crystal  case  functional  remark  result
pristine monoclinic ZrO₂(1̄11)  Cl atom (bonded to 2 Zr of the surface; one of 2 alike) of the adsorbed product of the step HfCl3* → HfCl2* + Cl* (earlier: HfCl4 dissociates at its bond to Cl), coverage = 0.75/nm2  PBEsol ΔSCF on r2SCAN+rVV10 geometries  its lab check passed, but had no case like this; the product may have lower forms  Cl 2p3/2 BE (vs. E_vac of the adsorbate-free surface, one-point calibration to experiment) 203.24 eV
encounter complex of NbF₅ and HN(CH₃)₂ in the gas-phase protolysis yielding Nb(N(CH₃)₂)F₄ and HF  singlet spin state  ωB97X-D3(BJ)  -  entropy minus the summed entropies of the isolated reactants, all at 1 bar and 298 K -169.7 J/(mol K); total Hirshfeld charge of the reactant 1 fragment -0.25 e
dissociation step Mo(NH₂)Br₂(ad) → MoBr₂(ad) + NH₂(ad) on β-Mo₂N(001) with mixed Mo/N termination  -  harmonic transition-state theory on rev-vdW-DF2  this method missed its lab check on barriers  log10(kf/s⁻¹) at 200 °C 7.1; log10(kf/s⁻¹) at 300 °C 8.2; log10(kf/s⁻¹) at 400 °C 8.9; log10 of the reverse reaction rate per site in s⁻¹ at unit coverages and 300 °C 8.4
nitrogen substituted on the oxygen site at the 180° domain wall on (010) in ferroelectric Pca2_1 HfO₂  DW type: tetragonal pattern conserved with no polar-layer offset, charge: -1, defect position in nonpolar parent cell: (0.25, 0.75, 0.25), site: 3-fold O, DW area per defect: 106 Å², DW motion: O stays in its cation tetrahedron  PBEsol on r2SCAN+rVV10 geometries  not checked against measurements; uncorrected for its images' field, which can attract the wall  migration barrier for the domain-wall step through the defect, easier direction 0.196 eV; energy barrier for the DW to step through the point defect, hard direction of motion 0.196 eV; overall energy barrier for the domain wall to pass the defect, easier direction 0.603 eV; overall energy barrier for the domain wall to pass the defect, harder direction 0.606 eV
anatase TiO2 with 1 Sc for Ti and 1 Cl for O in 8 formula units  lowest arrangement found, stress-free, space group P1, the ideal anatase cell's axes a ≤ b  GGA-PBEsol  not checked against measurements; functionals give different space groups  unit cell parameter a 3.806 angstrom; lattice constant b 3.891 angstrom; cell length c 9.659 angstrom; formula unit volume Vfu 35.75 Å3; maximum deviation of the cell angles from 90° 0.8 degrees
gas-phase dissociation SnMeBr2 → SnBr2 + CH3  -  ωB97M-V//ωB97X-D3(BJ)  not checked against measurements  bond dissociation energy at 0 K 1.03 eV
Langmuir–Hinshelwood step MoO₂I₂* + Al* → MoO₂I* + AlI* on the (321) surface of Mo precovered with 5.4 Al per nm²  1.11 nm² of surface per periodic cell  harmonic transition-state theory on r2SCAN+rVV10//rev-vdW-DF2  the same calculation in rev-vdW-DF2 missed its lab check on clean surfaces' barriers; it may split as it lands; may be too fast, as any rise to the separated fragments isn't counted  log10 of the forward rate constant in s⁻¹ at 200 °C, per site at unit coverages 11.1; log10 of the forward rate constant in s⁻¹ at 300 °C, per site at unit coverages 11.3; log10 of the forward rate constant in s⁻¹ at 400 °C, per site at unit coverages 11.5
transfer of the cyclic C(CHCH₃)CHCHCHCHCH ligand from adsorbed Ru(cyclo[C(CHCH₃)CHCHCHCHCH])(CH₂CHCHCH₂) to the Ru(0001) surface, giving Ru(CH₂CHCHCH₂)* and cyclo[C(CHCH₃)CHCHCHCHCH]*  -  rev-vdW-DF2  the saddle has no imaginary mode on a rigid slab; the barrier may be too low, as DFT didn't follow the whole path  Ru-C bond length in the transition state (breaking bond) 2.99 angstrom; q_ads(TS), net Bader charge -0.73 e; zero-point energy correction to the forward activation energy 0.01 eV